[PBEsol] tetragonal CoRu in P4/mmm, #123, (110) slab, 10.8 Å film: average nearest-neighbor distance = 2.470 angstrom, separation of the film's two opposite outermost atomic planes = 8.998 angstrom, shortest interatomic distance d_min = 2.416 angstrom
[PBE] C49 ZrSi2, (001) slab, 5.5 Å film: average nearest-neighbor distance = 2.543 angstrom, separation of the film's two opposite outermost atomic planes = 3.857 angstrom, shortest interatomic distance d_min = 2.372 angstrom
[PBEsol] fcc Rh, (311) slab, 17.1 Å film: average nearest-neighbor distance = 2.635 angstrom, separation of the film's two opposite outermost atomic planes = 15.72 angstrom, shortest interatomic distance d_min = 2.588 angstrom
[PBEsol] Mo2Re in Fmmm, (001) surface, 13.2 Å film: average nearest-neighbor distance = 2.645 angstrom, separation of the film's two opposite outermost atomic planes = 10.87 angstrom, shortest interatomic distance d_min = 2.620 angstrom
[PBE] alpha-Ta2C in P-3m1, #164, (10-10) slab, 5.4 Å film: average nearest-neighbor distance = 2.126 angstrom, separation of the film's two opposite outermost atomic planes = 4.000 angstrom, shortest interatomic distance d_min = 2.096 angstrom
[PBEsol] trigonal MoSi3C4 in P3m1, #156, (11-20) slab, 4.6 Å film: average nearest-neighbor distance = 1.836 angstrom, separation of the film's two opposite outermost atomic planes = 3.167 angstrom, shortest interatomic distance d_min = 1.778 angstrom
[PBEsol] trigonal Ga2NP in P3m1, #156, (11-20) slab, 3.5 Å film: average nearest-neighbor distance = 1.941 angstrom, separation of the film's two opposite outermost atomic planes = 2.731 angstrom, shortest interatomic distance d_min = 1.824 angstrom
[PBE] gamma-TeO2 in P212121, (010) surface, 5.1 Å film: average nearest-neighbor distance = 1.870 angstrom, separation of the film's two opposite outermost atomic planes = 4.320 angstrom, shortest interatomic distance d_min = 1.807 angstrom